Σ11 (441)/(-2-25)[1-10] asymmetric tilt grain boundary in bcc Ta
functional: PBEsol+SOC + Landauer transport
remark: the same calculation in r2SCAN missed its lab check; may depend on the cell's size
RA: 0.862 fΩ m²
average probability that an electron coming from the (441) grain is reflected: 60.1 %
average probability that an electron coming from the (-2-25) grain is reflected: 60.5 %
area-normalised Landauer conductance, G/A: 0.6994 ×10¹⁵ S/m²

C54 TiSi2(001) / 4 atomic planes of hcp Ru(0001) / C54 TiSi2(001) junction, listed from the bottom up, matched at 1:3:1 surface cells, strained by up to 1.4%, close-packed rows parallel, with a the shortest axis and c the longest
functional: PBEsol + Landauer transport
remark: the same calculation in r2SCAN missed its lab check on sharp joins of pure metals; an idealized interface
RA: 2.08 fΩ m²
1 − T̄ (T̄ = mean electron transmission probability): 53.0 %
area-normalised Landauer conductance, G/A: 0.2554 ×10¹⁵ S/m²

CsCl-type RhAl(110)/8 C atoms per nm²/CsCl-type RhAl(110) junction, listed from the bottom up, close-packed rows parallel
functional: PBEsol + Landauer transport
remark: the same calculation in r2SCAN missed its lab check on sharp joins of pure metals; an idealized interface
RA: 1.88 fΩ m²
1 − T̄ (T̄ = mean electron transmission probability): 44.1 %
area-normalised Landauer conductance, G/A: 0.2352 ×10¹⁵ S/m²

the Σ7 (321)[-111] symmetric tilt grain boundary in CsCl-type RuAl
functional: r2SCAN + Landauer transport
remark: this method missed its lab check on pure metals' clean boundaries
RA: 1.12 fΩ m²
1 − T̄ (T̄ = mean electron transmission probability): 60.5 %
area-normalised Landauer conductance, G/A: 0.5407 ×10¹⁵ S/m²

CsCl-structure NiAl(110) / 15-plane Ta-terminated rock-salt TaN(111) / CsCl-structure NiAl(110), listed from the bottom up, matched at 8:11:8 surface cells, strained by up to 2.4%, each crystal's close-packed rows turned from the last one's by 8° then 8°
functional: PBEsol + Landauer transport
remark: the same calculation in r2SCAN missed its lab check on sharp joins of pure metals; an idealized interface; a layer is distorted or partly rebuilt; a lower structure may exist
RA: 3.25 fΩ m²
1 − T̄ (T̄ = mean electron transmission probability): 77.0 %
area-normalised Landauer conductance, G/A: 0.2372 ×10¹⁵ S/m²

the Σ5 (001) twist grain boundary in bcc W
functional: LAK + Landauer transport
remark: the same calculation in r2SCAN missed its lab check
RA: 2.30 fΩ m²
1 − T̄ (T̄ = mean electron transmission probability): 64.2 %
area-normalised Landauer conductance, G/A: 0.2796 ×10¹⁵ S/m²

Σ9 (111)/(-1-15)[1-10] asymmetric tilt grain boundary in CsCl-type NiAl
functional: r2SCAN + Landauer transport
remark: this method missed its lab check on pure metals' clean boundaries
RA: 0.906 fΩ m²
average probability that an electron coming from the (111) grain is reflected: 50.6 %
average probability that an electron coming from the (-1-15) grain is reflected: 46.2 %
area-normalised Landauer conductance, G/A: 0.5340 ×10¹⁵ S/m²

fcc Al(111)/CsCl-type RuAl(110) interface, listed from the bottom up, matched at 13:7 surface cells, strained by up to 1.2%, close-packed rows parallel
functional: LAK + Landauer transport
remark: the same calculation in r2SCAN missed its lab check on sharp joins of pure metals; an idealized interface
RA: 1.40 fΩ m²
⟨R⟩ for electrons impinging from the bottom Al lead: 66.0 %
mean reflection probability, electrons incident from upper RuAl: 65.5 %
area-normalised Landauer conductance, G/A: 0.4697 ×10¹⁵ S/m²

(210) twin boundary in the C54 phase of TiSi<sub>2</sub>, with a the shortest axis and c the longest
functional: r2SCAN + Landauer transport
remark: this method missed its lab check on pure metals' clean boundaries
RA: 2.24 fΩ m²
1 − T̄ (T̄ = mean electron transmission probability): 59.8 %
area-normalised Landauer conductance, G/A: 0.2672 ×10¹⁵ S/m²

the bcc Mo(110) / D019 Al3Y(0001) junction, listed from the bottom up, matched at 20:4 surface cells, strained by up to 2.4%, each crystal's close-packed rows turned from the last one's by 24°
functional: PBEsol + Landauer transport
remark: the same calculation in r2SCAN missed its lab check on sharp joins of pure metals; an idealized interface
RA: 1.91 fΩ m²
⟨R⟩ for electrons impinging from the bottom Mo lead: 74.7 %
mean reflection probability, electrons incident from upper Al<sub>3</sub>Y: 43.8 %
area-normalised Landauer conductance, G/A: 0.3095 ×10¹⁵ S/m²

BCC Mo(110)/BCC Mo(110) contact with a cubic (B1) HfN(001) interlayer 4 atomic layers thick, listed from the bottom up, matched at 7:5:7 surface cells, strained by up to 1.7%, each crystal's close-packed rows turned from the last one's by 9° then 9°
functional: PBEsol + Landauer transport
remark: the same calculation in r2SCAN missed its lab check on sharp joins of pure metals; an idealized interface
RA: 2.94 fΩ m²
1 − T̄ (T̄ = mean electron transmission probability): 77.7 %
area-normalised Landauer conductance, G/A: 0.2638 ×10¹⁵ S/m²

the asymmetric 54.0° grain boundary (-2 -11 8)/(-4 -1 2) (Σ63) in L12 Al3Sc
functional: LAK + Landauer transport
remark: the same calculation in r2SCAN missed its lab check on pure metals' clean boundaries
RA: 1.94 fΩ m²
average probability that an electron coming from the (-2 -11 8) grain is reflected: 52.1 %
average probability that an electron coming from the (-4 -1 2) grain is reflected: 52.7 %
area-normalised Landauer conductance, G/A: 0.2694 ×10¹⁵ S/m²

Σ5 (210)[001] symmetric tilt grain boundary in fluorite NiSi2
functional: LAK + Landauer transport
remark: the same calculation in r2SCAN missed its lab check on pure metals' clean boundaries; a lower structure may exist
RA: 4.74 fΩ m²
1 − T̄ (T̄ = mean electron transmission probability): 70.9 %
area-normalised Landauer conductance, G/A: 0.1496 ×10¹⁵ S/m²

bcc Mo(110) / R-3m CaSi2(11-20) junction, listed from the bottom up, matched at 10:1 surface cells, strained by up to 1.4%, each crystal's close-packed rows turned from the last one's by 1°
functional: LAK + Landauer transport
remark: the same calculation in r2SCAN missed its lab check on sharp joins of pure metals; an idealized interface; sensitive to the cell, as the crystal has few channels
RA: 13.9 fΩ m²
⟨R⟩ for electrons impinging from the bottom Mo lead: 95.1 %
mean reflection probability, electrons incident from upper CaSi<sub>2</sub>: 60.2 %
area-normalised Landauer conductance, G/A: 0.05600 ×10¹⁵ S/m²

the Σ13 (431)[-111] symmetric tilt grain boundary in bcc Nb
functional: LAK + Landauer transport
remark: the same calculation in r2SCAN missed its lab check
RA: 0.578 fΩ m²
1 − T̄ (T̄ = mean electron transmission probability): 51.6 %
area-normalised Landauer conductance, G/A: 0.8930 ×10¹⁵ S/m²

bcc Mo(110) / 6 atomic planes of Ta-terminated anti-CdI2-type Ta2N(0001) / bcc Mo(110) junction, listed from the bottom up, matched at 9:8:9 surface cells, strained by up to 2.5%, close-packed rows parallel
functional: LAK + Landauer transport
remark: the same calculation in r2SCAN missed its lab check on sharp joins of pure metals; an idealized interface
RA: 2.17 fΩ m²
1 − T̄ (T̄ = mean electron transmission probability): 70.5 %
area-normalised Landauer conductance, G/A: 0.3249 ×10¹⁵ S/m²